First-principles data

Q: What does r²SCAN give for Zr5Rh2Al4 [Pbam, #55]?
A: The ⟨q_Bader⟩(Zr) is 1.20 e, the ⟨q_Bader⟩(Rh) is -2.28 e and the ⟨q_Bader⟩(Al) is -0.37 e.